When a Zn atom (bonded to 4 O at 1.89 to 2.04 Å) in underdense amorphous InGaZnO<sub>4</sub> of density 5.53 g/cm³ (quenched sample no. 6, free of defects) is calculated with HSE06 on r2SCAN geometries (remark: such values missed their lab check; a learned potential made the glass), the ⁶⁷Zn quadrupole coupling C_Q (eQV_zz/h) is -30.5 MHz.

We ran LAK on r2SCAN geometries on a Zn atom (bonded to 4 O; 3.97 Å from the defect) at interstitial H (charge -1; as H on metal; nearest metals Zn at 1.5 Å, In at 2.0 Å, In at 3.3 Å, Zn at 3.6 Å and In at 3.7 Å) in amorphous In-Ga-Zn oxide (In:Ga:Zn = 1:1:2) (remark: such values missed their lab check; a learned potential made the glass; usually not the lowest form at this charge; includes a lasting rearrangement of the glass) and found that its ⁶⁷Zn quadrupole coupling C_Q (eQV_zz/h) is -23.8 MHz.

When a Zn atom (neighbours O at 1.87, 1.88, 2.07 and 2.21 Å; nearest metal Zn at 2.88 Å; 2.3 Å from the defect) at an O vacancy (charge +2; the missing O was bonded to 1 Ga and 3 Zn; nearest metals Zn at 1.8 Å, Zn at 2.3 Å, Zn at 2.3 Å, Ga at 2.3 Å and Ga at 3.2 Å) in a-InGaZnO (In:Ga:Zn = 1:1:4) is calculated with r2SCAN (remark: such values missed their lab check; a learned potential made the glass; includes a lasting rearrangement of the glass), the ⁶⁷Zn quadrupole coupling C_Q (eQV_zz/h) is 33.4 MHz and the quadrupolar asymmetry parameter η<sub>Q</sub> is 0.83.